Calculations on an O atom (bonded to 3 Ga; 2.36 Å from the defect) at interstitial H (charge -1; as a hydroxyl; nearest metals Ga at 2.4 Å, Ga at 2.6 Å, Ga at 2.7 Å, Zn at 3.0 Å and Ga at 3.2 Å) in amorphous Ga-Zn-O with Ga:Zn = 5:1 with r2SCAN meta-GGA (remark: not checked against measurements; a learned potential made the glass; metals trap two of the electrons; without the cell's charged background, about 0.2 eV higher per unit of positive charge; with the core hole its sign may differ) yield an O 1s binding energy shift without final-state effects, relative to the O average in the defect-free film of -0.59 eV and an initial-state oxygen 1s core-electron binding energy minus that of the same atom without the defect of -0.46 eV.
Calculations on a surface O atom (bonded to 2 H and Zn; donating an H bond to F, donating an H bond to O; 0.5 Å above the adsorbate-free surface's top heavy atom) beside intact adsorbed MoF6 on hydroxylated wurtzite ZnO(0001), with 5.6 bridging OH per nm² (coverage 0.92 per nm²) with HSE06 ΔSCF on r2SCAN+rVV10 geometries (remark: its lab check passed, but had no case like this; the slab has an unscreened polarization field; partly dissociated, with a bond stretched by over 18%; the slab's own field lowers the top's lines by roughly 0.2 eV against the substrate's; a bond of the surface opens) yield an O 1s binding energy (referenced to the vacuum level of the adsorbate-free surface, calibrated to one measured line) of 536.03 eV and an O 1s binding energy shift relative to the substrate peak of 2.91 eV.